Simulation summary

Crystal & Space group & System & Functional & Result \\
\hline
Ag2AlBO4 & I-4 & (100) surface, 12.0 Å film & HSE12s & electron affinity χ 3.92 eV \\
AsP & C2/m & sheet, 2 layers & rVV10 & cleavage energy 0.41 J/m2 \\
In3Al2As2Sb3 & Cm & - & r²SCAN & unit-cell parameter a 7.590 Å; b-axis lattice constant 4.389 Å; lattice parameter c 18.27 Å \\
Ti2WCo3AlGe2 & Pm & - & r²SCAN & mean density of states in a window of roughly ±0.4 eV centred on E_F 0.650 states/eV per atom; electron spin polarization in an energy window around E_F -7.42 %; max. atomic spin moment m_s 1.074 μB \\